r2SCAN predicts that Ge_Si (next to 3 Fe) in monoclinic FeZr3Si3 [C2/m, #12] (1 in 18) has a N(E) within ~0.4 eV of EF of 0.485 states/eV per atom.

mBEEF gives the (11-20) surface of KHS [R3m] (12.3 Å film) a γ_surf of 0.25 J/m2.

PBEsol gives tetragonal Nb5Ta2 [I4/mmm, #139] a bulk modulus B0 of 189 GPa.

r2SCAN predicts that orthorhombic GaFe4WV2 [Pmmm, #47] (remark: doubtful) has a mean separation ⟨d⟩ between tungsten and its 8 closest neighbors of 2.579 Å.

optPBE-vdW gives Hf_Nb (6-fold site) in tetragonal Nb3Si2 [P4/mbm, #127] (1 in 18) a N(E) within ~0.4 eV of EF of 0.578 states/eV per atom.

HSEsol gives O_i^{×} in tetragonal Ag2LaO4 [I4_1/a, #88] (28-atom cell) a N(E) within ~0.4 eV of EF of 0.248 states/eV per atom.

HSE06 gives monoclinic WTi2CaO8 (100) [C2/m, #12] (3.5 Å film) an average nearest-neighbor distance ⟨dNN⟩ of 1.837 Å, a film thickness t from the outermost nuclear positions of 2.433 Å and a smallest interatomic separation of 1.488 Å.

HSE12 gives a thin (100)-oriented layer of SnAgPd4 (about 8 Å thick (on the ordered crystal's own axes), with Au for the outermost Pd) (remark: doubtful) a N(E) within ~0.2 eV of EF of 0.253 states/eV per atom.

PET-OMat-S (machine-learned potential) predicts that monoclinic GaZr2Se3S [C2/m, #12] has a G_Hill of 19.92 GPa, a Hill Young's modulus EH of 49.53 GPa, a Γ-point frequency of the computational cell's topmost phonon branch of 287.6 1/cm, a mixing energy relative to Zr2GaSe4 and Zr2GaS4 in the P2/m structure of 4.457 meV per atom, a VRH Poisson's ratio of 0.243 and a longitudinal sound velocity vl (polycrystalline) of 3.522 km/s.

HSE06 gives Vac_Sc^{×} in monoclinic Ga2ScYN4 [P2/m, #10] (32-atom cell, from the pure elements) (remark: doubtful: it includes the strain energy of another functional's geometry) a ΔEf of 10.40 eV.

PBEsol gives the (11-20) surface of Mo4C3 [R3m] (4.5 Å film) a γ_surf of 2.96 J/m2.

r2SCAN+rVV10 gives Re substituting for Hf in tetragonal SrHfO3 [I4/mcm] (1 in 8) a total magnetization of the cell of 3 Bohr magnetons and a largest single-site spin moment (m_max) of 1.679 Bohr magnetons.